Computed values

When orthorhombic CrY4OS6 (Pmn21, orthorhombic) is calculated with r2SCAN, the electron density of states mass is 2.6 m_e, the effective density of conduction states at 300 K is 1e+20 per cm³, the distance to the next conduction band of its spin is 0.00 eV, the distance to the conduction bottom of the other spin is 0.07 eV, the hole mass is 5.4 m_e and the hole density of states mass is 4.3 m_e.
When monoclinic UHg2Rb2Br6 (C2/m, monoclinic) is calculated with r2SCAN+rVV10, the electron density of states mass is 10 m_e, the effective density of conduction states at 300 K is 7.9e+20 per cm³, the distance to the next conduction band of its spin is 0.03 eV, the hole density of states mass is 14 m_e, the effective density of valence states at 300 K is 1.3e+21 per cm³ and the distance to the next valence band of its spin is 0.04 eV.
When Tl2AgNp3S8 (Cm) is calculated with r2SCAN+rVV10, the electron density of states mass is 3.0 m_e, the effective density of conduction states at 300 K is 1.3e+20 per cm³, the distance to the next conduction band of its spin is 0.65 eV, the hole mass is 2.9 m_e, the hole density of states mass is 5.6 m_e and the effective density of valence states at 300 K is 3.3e+20 per cm³.
We ran r2SCAN+rVV10 on tetragonal Ag2Na3Br5 (I4/mmm, tetragonal) and found that its electron density of states mass is 0.30 m_e, its effective density of conduction states at 300 K is 4.1e+18 per cm³, its distance to the next conduction band is 1.12 eV, its hole mass is 0.67 m_e, its hole density of states mass is 3.0 m_e and its effective density of valence states at 300 K is 1.3e+20 per cm³.
We ran r2SCAN on LiBaGdS3 (C2/m) and found that its electron density of states mass is 0.50 m_e, its effective density of conduction states at 300 K is 8.9e+18 per cm³, its distance to the next conduction band of its spin is 0.75 eV, its hole mass is 2.0 m_e, its hole density of states mass is 2.5 m_e and its effective density of valence states at 300 K is 1e+20 per cm³.
We ran r2SCAN on monoclinic PtMgY2O6 (P21/c, monoclinic) and found that its electron density of states mass is 4.8 m_e, its effective density of conduction states at 300 K is 2.6e+20 per cm³, its distance to the next conduction band is 0.00 eV, its hole mass is 2.2 m_e, its hole density of states mass is 4.0 m_e and its effective density of valence states at 300 K is 2e+20 per cm³.
We ran r2SCAN on CaGeSiO5 (C2/c) and found that its electron density of states mass is 0.48 m_e, its effective density of conduction states at 300 K is 8.3e+18 per cm³, its distance to the next conduction band is 2.38 eV, its hole mass is 3.1 m_e, its hole density of states mass is 8.0 m_e and its effective density of valence states at 300 K is 5.7e+20 per cm³.
When tetragonal CdLiAsS4 (I-4, tetragonal) is calculated with r2SCAN+rVV10, the electron density of states mass is 1.3 m_e, the effective density of conduction states at 300 K is 3.5e+19 per cm³, the distance to the next conduction band is 1.69 eV, the hole mass is 1.2 m_e, the hole density of states mass is 1.8 m_e and the effective density of valence states at 300 K is 6.1e+19 per cm³.
When KTl2CrF6 (Fm-3m) is calculated with r2SCAN+U, the electron density of states mass is 0.76 m_e, the effective density of conduction states at 300 K is 1.7e+19 per cm³, the distance to the next conduction band of its spin is 0.88 eV, the distance to the conduction bottom of the other spin is 0.15 eV, the hole mass is 12 m_e and the hole density of states mass is 22 m_e.
When monoclinic Zn2CdNa2O4 (C2/m, monoclinic) is calculated with r2SCAN, the electron density of states mass is 0.33 m_e, the effective density of conduction states at 300 K is 4.8e+18 per cm³, the distance to the next conduction band is 3.56 eV, the hole mass is 2.2 m_e, the hole density of states mass is 5.0 m_e and the effective density of valence states at 300 K is 2.8e+20 per cm³.
We ran r2SCAN on orthorhombic VRaN2 (Cmce, orthorhombic) and found that its electron density of states mass is 5.3 m_e, its effective density of conduction states at 300 K is 3.1e+20 per cm³, its distance to the next conduction band is 0.00 eV, its hole mass is 1.7 m_e, its hole density of states mass is 1.6 m_e and its effective density of valence states at 300 K is 5e+19 per cm³.
We ran r2SCAN+U on SrMnTeO6 (P312) and found that its electron density of states mass is 6.8 m_e, its effective density of conduction states at 300 K is 4.4e+20 per cm³, its distance to the next conduction band of its spin is 0.03 eV, its hole mass is 19 m_e, its hole density of states mass is 10 m_e and its effective density of valence states at 300 K is 8.4e+20 per cm³.
We ran r2SCAN+rVV10 on monoclinic C16H12 (P21/c, monoclinic) and found that its electron density of states mass is 7.3 m_e, its effective density of conduction states at 300 K is 4.9e+20 per cm³, its distance to the next conduction band is 0.00 eV, its hole mass is 4.7 m_e, its hole density of states mass is 7.5 m_e and its effective density of valence states at 300 K is 5.2e+20 per cm³.
When trigonal PuAlPbO6 (P-31c, trigonal) is calculated with r2SCAN, the electron density of states mass is 12 m_e, the effective density of conduction states at 300 K is 1.1e+21 per cm³, the distance to the next conduction band of its spin is 0.00 eV, the hole mass is 1.6 m_e, the hole density of states mass is 2.5 m_e and the effective density of valence states at 300 K is 1e+20 per cm³.
We ran r2SCAN+rVV10 on tetragonal Mg3K4Cl10 (I4/mmm, tetragonal) and found that its electron density of states mass is 0.47 m_e, its effective density of conduction states at 300 K is 8e+18 per cm³, its distance to the next conduction band is 0.25 eV, its hole mass is 3.8 m_e, its hole density of states mass is 6.8 m_e and its effective density of valence states at 300 K is 4.5e+20 per cm³.
We ran r2SCAN on CsB3O3F2(OH)2 (P21/c) and found that its electron density of states mass is 0.57 m_e, its effective density of conduction states at 300 K is 1.1e+19 per cm³, its distance to the next conduction band is 0.53 eV, its hole mass is 9.1 m_e, its hole density of states mass is 11 m_e and its effective density of valence states at 300 K is 9.1e+20 per cm³.
We ran r2SCAN on Mg3B7O13Br (F-43c) and found that its electron density of states mass is 0.57 m_e, its effective density of conduction states at 300 K is 1.1e+19 per cm³, its distance to the next conduction band is 0.98 eV, its hole mass is 14 m_e, its hole density of states mass is 22 m_e and its effective density of valence states at 300 K is 2.6e+21 per cm³.
When monoclinic Bi4PbS7 (Cm, monoclinic) is calculated with r2SCAN+rVV10, the electron density of states mass is 0.32 m_e, the effective density of conduction states at 300 K is 4.5e+18 per cm³, the distance to the next conduction band is 0.21 eV, the hole mass is 0.90 m_e, the hole density of states mass is 1.4 m_e and the effective density of valence states at 300 K is 4e+19 per cm³.
We ran r2SCAN on Na3AlS3 (P21/c) and found that its electron density of states mass is 0.33 m_e, its effective density of conduction states at 300 K is 4.7e+18 per cm³, its distance to the next conduction band is 0.82 eV, its hole mass is 5.5 m_e, its hole density of states mass is 8.1 m_e and its effective density of valence states at 300 K is 5.8e+20 per cm³.
We ran r2SCAN+rVV10 on hexagonal W3Te2Se4 (P-6m2, hexagonal) and found that its electron density of states mass is 1.9 m_e, its effective density of conduction states at 300 K is 6.4e+19 per cm³, its distance to the next conduction band is 0.00 eV, its hole mass is 0.88 m_e, its hole density of states mass is 1.7 m_e and its effective density of valence states at 300 K is 5.6e+19 per cm³.
When orthorhombic Bi2CsCl7 (Cmmm, orthorhombic) is calculated with r2SCAN+rVV10, the electron density of states mass is 0.58 m_e, the effective density of conduction states at 300 K is 1.1e+19 per cm³, the distance to the next conduction band is 0.54 eV, the hole mass is 0.54 m_e, the hole density of states mass is 0.81 m_e and the effective density of valence states at 300 K is 1.8e+19 per cm³.
We ran r2SCAN on trigonal ordered Cs1.5Na0.5ZnF4 (P-3m1, trigonal) and found that its electron density of states mass is 0.53 m_e, its effective density of conduction states at 300 K is 9.8e+18 per cm³, its distance to the next conduction band is 1.62 eV, its hole mass is 17 m_e, its hole density of states mass is 26 m_e and its effective density of valence states at 300 K is 3.3e+21 per cm³.
When trigonal SnP3O9 (P312, trigonal) is calculated with r2SCAN, the electron density of states mass is 1.3 m_e, the effective density of conduction states at 300 K is 3.9e+19 per cm³, the distance to the next conduction band is 1.67 eV, the hole density of states mass is 23 m_e, the effective density of valence states at 300 K is 2.8e+21 per cm³ and the distance to the next valence band is 1.36 eV.
When La2NH3 (C2/m) is calculated with r2SCAN, the electron density of states mass is 1.8 m_e, the effective density of conduction states at 300 K is 6e+19 per cm³, the distance to the next conduction band is 0.94 eV, the hole mass is 2.7 m_e, the hole density of states mass is 5.3 m_e and the effective density of valence states at 300 K is 3.1e+20 per cm³.
When tetragonal BaK2SbF (P4/mmm, tetragonal) is calculated with r2SCAN+rVV10, the electron density of states mass is 0.32 m_e, the effective density of conduction states at 300 K is 4.6e+18 per cm³, the distance to the next conduction band is 0.79 eV, the hole mass is 0.33 m_e, the hole density of states mass is 0.80 m_e and the effective density of valence states at 300 K is 1.8e+19 per cm³.
When monoclinic ScCoCsF6 (C2/m, monoclinic) is calculated with r2SCAN+U, the electron density of states mass is 22 m_e, the effective density of conduction states at 300 K is 2.6e+21 per cm³, the distance to the next conduction band of its spin is 0.44 eV, the hole mass is 10 m_e, the hole density of states mass is 16 m_e and the effective density of valence states at 300 K is 1.6e+21 per cm³.
When monoclinic C17H20ClN (P21, monoclinic) is calculated with r2SCAN+rVV10, the electron density of states mass is 5.4 m_e, the effective density of conduction states at 300 K is 3.1e+20 per cm³, the distance to the next conduction band is 0.00 eV, the hole density of states mass is 22 m_e, the effective density of valence states at 300 K is 2.6e+21 per cm³ and the distance to the next valence band is 0.00 eV.
We ran r2SCAN+rVV10 on monoclinic C8H10O4 (P21/c, monoclinic) and found that its electron density of states mass is 3.6 m_e, its effective density of conduction states at 300 K is 1.7e+20 per cm³, its distance to the next conduction band is 0.00 eV, its hole mass is 6.2 m_e, its hole density of states mass is 5.9 m_e and its effective density of valence states at 300 K is 3.6e+20 per cm³.
When orthorhombic Ag2GeTe2Se (Cmc21, orthorhombic) is calculated with r2SCAN+rVV10, the electron density of states mass is 0.087 m_e, the effective density of conduction states at 300 K is 6.4e+17 per cm³, the distance to the next conduction band is 0.67 eV, the hole mass is 0.81 m_e, the hole density of states mass is 1.2 m_e and the effective density of valence states at 300 K is 3.5e+19 per cm³.
We ran r2SCAN on monoclinic NbPdCa2O6 (P21/m, monoclinic) and found that its electron density of states mass is 3.0 m_e, its effective density of conduction states at 300 K is 1.3e+20 per cm³, its distance to the next conduction band of its spin is 0.25 eV, its hole mass is 2.0 m_e, its hole density of states mass is 3.1 m_e and its effective density of valence states at 300 K is 1.4e+20 per cm³.
We ran r2SCAN+rVV10 on Rb2AgCrS4 (Fddd) and found that its electron density of states mass is 7.3 m_e, its effective density of conduction states at 300 K is 4.9e+20 per cm³, its distance to the next conduction band of its spin is 0.00 eV, its hole mass is 3.0 m_e, its hole density of states mass is 6.5 m_e and its effective density of valence states at 300 K is 4.2e+20 per cm³.
We ran r2SCAN on triclinic LaSe2F (P-1, triclinic) and found that its electron density of states mass is 1.3 m_e, its effective density of conduction states at 300 K is 3.8e+19 per cm³, its distance to the next conduction band is 0.92 eV, its hole mass is 1.7 m_e, its hole density of states mass is 1.8 m_e and its effective density of valence states at 300 K is 6.3e+19 per cm³.